Calculations on a magnesium atom occupying a silicon lattice site next to a sulfur atom occupying a carbon lattice site in 4H-CSi (4H polytype, charge +1, C3v symmetry, local vibrational mode: the 2nd highest of 2, mostly of atoms other than the defect's Mg, in a phonon gap) with PBEsol at r2SCAN's lattice (remark: its lab check passed, but had no case like this) yield an ω_harm (96-site cell, 1 k-point) of 656 cm⁻¹.
With r2SCAN+rVV10, we obtain for a loss peak (mostly the O-H stretch of weakly hydrogen-bonded OH bonded to Si) in the infrared difference spectrum (after less before, reacting groups only, field normal to the surface, 20 cm-1 line width) of the step O-HfCl3* + MeNH2 → O-HfCl2(NHMe)* + HCl (earlier: HfCl4 binds at O-H and loses Cl as HCl) on (101) surface of α-cristobalite SiO2 with 4.9 Q³ silanols/nm² (1.6 nm² cell) (remark: such values missed their lab check in r2SCAN+rVV10; the product may have lower forms) a band position (harmonic approximation) of 3775 cm⁻¹.
With r2SCAN+rVV10, we obtain for the band of the umbrella of CH3 bonded to N (mixed with the antisymmetric deformation of CH3 bonded to Si; 2 modes per cell) at the reacting site after the step SiMe3(NMe2) → SiMe3* + NMe2* on clean InAs(110) slab (1.6 nm² cell) (remark: the product may have lower forms) an intensity-weighted average harmonic wavenumber of 1426 cm⁻¹ and a vibrational wavenumber in the harmonic approximation with hydrogen exchanged for deuterium of 1078 cm⁻¹.
Calculations on the band of the antisymmetric C-H stretch of CH3 bonded to Ru (2 modes per cell) at the reacting site after the step Pt(MeCp)Me3 → Pt(MeCp)Me2* + Me* on p(2×2)-O on Ru(0001) at a quarter monolayer in hcp hollows (1.0 nm² cell) with r2SCAN+rVV10 (remark: such values missed their lab check in r2SCAN+rVV10; the product may have lower forms) yield an intensity-weighted average harmonic wavenumber of 3084 cm⁻¹, a fundamental frequency in the Morse oscillator model of 2952 cm⁻¹ and a vibrational wavenumber in the harmonic approximation with hydrogen exchanged for deuterium of 2283 cm⁻¹.
Calculations on the band of the Ge-C stretch of CH3 bonded to Ge (one mode per cell) at the reacting site after the step SiH3CH3(g) → SiH3* + CH3* (at the two atoms of one dimer (bare Ge and bare Ge)) on otherwise H-covered Si(001)-2×1 (2.4 nm² cell) with r2SCAN+rVV10 (remark: the product may have lower forms) yield a band position (harmonic approximation) of 568 cm⁻¹ and a vibrational wavenumber in the harmonic approximation with hydrogen exchanged for deuterium of 522 cm⁻¹.
With DFT-PBEsol, we obtain for the band of the Si-Cl stretch of Cl bonded to Si (one mode per cell) at the reacting site before the step Cl* + H* → HCl(g) (at the two atoms of one dimer (Si-Cl and Si-H)) on otherwise clean Si0.75Ge0.25(001)-2×1 (2.4 nm² cell) a band position (harmonic approximation) of 507 cm⁻¹.
Calculations on the band of the Hf-O stretch of OH bonded to two Hf (mixed with the bend of OH bonded to two Hf; antisymmetric Hf-O stretch of O bonded to four Hf; the lower in wavenumber of 2 such; one mode per cell) at the reacting site before the step O-H* + O-Hf(OH)3* → (O)2Hf(OH)2* + H2O (earlier: HfCl4 binds at O-H and loses Cl as HCl, then H2O replaces the grafted group's Cl with OH, releasing HCl (three times)) on hydroxylated (-111)-oriented monoclinic HfO2 surface with 2.3 × 10¹⁴ terminal and 2.3 × 10¹⁴ bridging OH per cm² (1.3 nm² cell) with DFT-PBEsol (remark: such values missed their lab check in r2SCAN+rVV10; less sure, as it couples to atoms that were held) yield a band position (harmonic approximation) of 461 cm⁻¹.
With DFT-PBEsol, we obtain for the band of the N-H stretch of hydrogen-bonded NH bonded to two Si (one mode per cell) at the reacting site after the step Ru(dmbd)(CO)3 → Ru(dmbd)(CO)2* + CO (dmbd = 2,3-dimethylbutadiene) on NH2/NH-terminated β-Si3N4(0001) (6.0 NH2 nm⁻², 6.0 NH nm⁻²) (1.5 nm² cell) (remark: such values missed their lab check in r2SCAN+rVV10; the product may have lower forms) a band position (harmonic approximation) of 3375 cm⁻¹.
Calculations on the band of the Al-O stretch of OH bonded to two Al and Ru (2 modes per cell) at the reacting site after the step O-H* + Ru(EtCp)2 → O-Ru(EtCp)* + EtCpH on hydroxylated α-Al2O3(0001), with 15.3 bridging OH per nm² (1.4 nm² cell) with r2SCAN+rVV10 (remark: such values missed their lab check in r2SCAN+rVV10; the product may have lower forms; less sure, as it couples to atoms that were held) yield an intensity-weighted average harmonic wavenumber of 649 cm⁻¹ and a vibrational wavenumber in the harmonic approximation with hydrogen exchanged for deuterium of 631 cm⁻¹.
Calculations on the band of the rock of NH2 bonded to Al (mixed with the Al-N stretch of NH2 bonded to Al; 2 modes per cell) at the reacting site after the step N-H* + MoO2Cl2 → N-MoO2Cl* + HCl on NH2/H-terminated AlN(10-10) (one NH2 on each surface Al, one H on each surface N) (0.9 nm² cell) with rev-vdW-DF2 (remark: the product may have lower forms) yield an intensity-weighted average harmonic wavenumber of 741 cm⁻¹.
Calculations on a phosphorus atom occupying a nitrogen lattice site next to the fluorine interstitial in hexagonal GaN (charge -1, Cs symmetry, local vibrational mode: the 3rd highest of 9, mostly of atoms other than the defect's F, in a phonon gap) with DFT (r2SCAN) (remark: its lab check passed, but had no case like this; the structure may be metastable in r2SCAN) yield a harmonic wavenumber ν̃ of 518 cm⁻¹.